Calculated properties

Q: What does DFT-LDA give for CdS3Te2Zn4 (Imm2) (remark: doubtful: it includes the strain energy of another functional's geometry)?
A: The formation energy is -0.50 eV/atom.

Task: estimate the r²SCAN+SOC result for RuTa3W2 (P4/mmm) (remark: doubtful: it includes the strain energy of another functional's geometry).
Answer: formation energy -0.26 eV/atom

Task: estimate the HSE result for ZnCd3Ta2N6 (C2/m) (remark: doubtful: it includes the strain energy of another functional's geometry).
Answer: formation energy -0.20 eV/atom

Q: What does SevenNet-0 (machine-learned potential) give for Mo6Nb2Ti (P-31m)?
A: The formation energy is -0.21 eV/atom.

Q: What does HSE give for BaLiP (P63/mmc)?
A: The formation energy is -1.05 eV/atom.

Q: What does r²SCAN give for CaInZn (P-62m)?
A: The formation energy is -0.34 eV/atom.

Task: estimate the SG4 result for S2Sc6Se (C2/m) (remark: doubtful: it includes the strain energy of another functional's geometry).
Answer: formation energy -1.13 eV/atom

Q: What does PET-OMat-S (machine-learned potential) give for MgPb7Se8 (C2/m)?
A: The formation energy is -0.63 eV/atom.

Q: What does GGA-PBEsol give for Ca6HfS8 (Fm-3m)?
A: The formation energy is -2.09 eV/atom.

Q: What does r²SCAN give for an isolated sheet of kermesite (OS2Sb2) (thickness 1 layer) (remark: doubtful: it includes the strain energy of another functional's geometry)?
A: The formation energy is -0.67 eV/atom.

Task: estimate the r²SCAN result for BiSb3TeS5 (Pm) (remark: doubtful: it includes the strain energy of another functional's geometry).
Answer: formation energy -0.25 eV/atom

Task: estimate the r²SCAN+D3(BJ) result for TaNb5C3Se6 (Cm).
Answer: formation energy -0.93 eV/atom